Calculated properties

[r²SCAN] hexagonal ScAgSn (P6₃mc): electric field gradient V_zz at Sc = -0.94 ×10²¹ V/m², asymmetry parameter of the electric field gradient at Sc = 0.00, absolute value of the nuclear quadrupole coupling constant of scandium = 4.98 MHz, maximum scandium nuclear quadrupole resonance (NQR) frequency = 1.07 MHz, electric field gradient V_zz at Ag = 0.74 ×10²¹ V/m², asymmetry parameter of the electric field gradient at Ag = 0.00
[r²SCAN] tetragonal Mn₆NiPt (P4/mmm): electric field gradient V_zz at Ni = 0.02 ×10²¹ V/m²
[r²SCAN] orthorhombic CaAgIn (Pnma): electric field gradient V_zz at Ca = 1.22 ×10²¹ V/m², asymmetry parameter of the electric field gradient at Ca = 0.47, absolute value of the nuclear quadrupole coupling constant of calcium = 1.21 MHz, maximum calcium nuclear quadrupole resonance (NQR) frequency = 0.252 MHz, electric field gradient V_zz at Ag = 8.85 ×10²¹ V/m², asymmetry parameter of the electric field gradient at Ag = 0.01
[r²SCAN] trigonal MgScNpO₆ (P3̄1c): electric field gradient V_zz at Mg = 0.53 ×10²¹ V/m², asymmetry parameter of the electric field gradient at Mg = 0.00, absolute value of the nuclear quadrupole coupling constant of magnesium = 2.57 MHz, maximum magnesium nuclear quadrupole resonance (NQR) frequency = 0.772 MHz, electric field gradient V_zz at Sc = 0.49 ×10²¹ V/m², asymmetry parameter of the electric field gradient at Sc = 0.00